First-principles data

crystal  space group  theory  formation enthalpy [eV/atom]
tetragonal MgSnP2  P-4m2  r2SCANh  -0.41
orthorhombic CuIrS2  Pnma  DFT-r2SCAN  -0.33
LiLa2RuO6  P21/c  DFT-r2SCAN  -2.71
trigonal titanium oxyfluoride  P3121  DFT-PBE  -3.30
orthorhombic RbNbV2O8  Pnma  r2SCAN+rVV10  -2.69
tetragonal calcium hydride iodide  P4/nmm  DFT-r2SCAN  -1.29
monoclinic FeNiSi2  P21  DFT-PBE  -0.53
CsRuF3  Pm-3m  DFT-r2SCAN  -1.99